DFT results

crystal & case & theory & remark & result \\
\hline
NiI₂ adsorbed on the Si-terminated NiSi₂(111) surface & - & detailed balance with unit sticking on optB88-vdW//rev-vdW-DF2 & the same calculation in rev-vdW-DF2 missed its lab check on binding energies & log₁₀ of the desorption rate coefficient in s⁻¹ at 200 °C -19.9; log₁₀ of the desorption rate coefficient in s⁻¹ at 300 °C -13.4; log₁₀ of the desorption rate coefficient in s⁻¹ at 400 °C -8.9 \\
tetragonal strontium titanate & Al_Ti, charge +1, spin 1, about C1 symmetry, nucleus: O with 2 Ti at 1.90 to 2.04 Å and 2 Sr at 2.67 to 2.72 Å, 2.72 Å from the atom with the most spin, mean of 2 alike & r2SCAN on HSE06 geometries & some of the distortion may be the host's own; in a test radical the isotropic part was over 25% off the all-electron value & isotropic hyperfine parameter a for ¹⁷O -5.12 MHz; electron–nuclear dipolar coupling constant T for ¹⁷O (A∥ = A_iso + 2T) -5.40 MHz \\